Calculations on Mg3Lu4Ga (P4/mmm, No. 123) (same cell size and shape as Mg3Y4Ga) with GGA-PBEsol yield a R at 589 nm of 56.65 %, an index of refraction n for 589 nm light of 2.318, an imaginary refractive index (589 nm) of 3.222, an index of refraction n for 193 nm light of 0.881 and an imaginary refractive index (193 nm) of 2.056.

With rMGGAC, we obtain for LiRuS3 (R-3) a R at 589 nm of 39.73 %, an index of refraction n for 589 nm light of 1.466, an imaginary refractive index (589 nm) of 1.910, an index of refraction n for 193 nm light of 1.339 and an imaginary refractive index (193 nm) of 1.010.

Calculations on RuNi3Co2 (P3m1) with GGA-PBEsol yield a R at 589 nm of 72.56 %, an index of refraction n for 589 nm light of 2.514, an imaginary refractive index (589 nm) of 4.929, an index of refraction n for 193 nm light of 1.061 and an imaginary refractive index (193 nm) of 2.103.

With r²SCAN, we obtain for Y3NiAl3Ge2 (P-62m, No. 189) a R at 589 nm of 45.88 %, an index of refraction n for 589 nm light of 3.701, an imaginary refractive index (589 nm) of 2.292, an index of refraction n for 193 nm light of 1.207 and an imaginary refractive index (193 nm) of 2.220.

Calculations on CdMgSe2 (Pmmn, No. 59) (same cell size and shape as PbMgSe2) with rev-vdW-DF2 yield a R at 589 nm of 34.14 %, an index of refraction n for 589 nm light of 3.172, an index of refraction n for 193 nm light of 1.849 and an imaginary refractive index (193 nm) of 1.642.

With GGA-PBEsol, we obtain for Ba2FePbS6 (P4/mmm) a R at 589 nm of 29.37 %, an index of refraction n for 589 nm light of 1.808, an imaginary refractive index (589 nm) of 1.534, an index of refraction n for 193 nm light of 1.644 and an imaginary refractive index (193 nm) of 1.540.

Calculations on Pd8Al (C2/m) (on the lattice of Au8Al) with GGA-PBEsol yield a R at 589 nm of 63.27 %, an index of refraction n for 589 nm light of 2.014, an imaginary refractive index (589 nm) of 3.584, an index of refraction n for 193 nm light of 0.997 and an imaginary refractive index (193 nm) of 1.316.

With HSE06+BSE, we obtain for magnesium telluride (P42/mnm, No. 136) (uniaxially strained by +0.5% along [100]) a R at 589 nm of 21.51 % and an index of refraction n for 589 nm light of 2.730.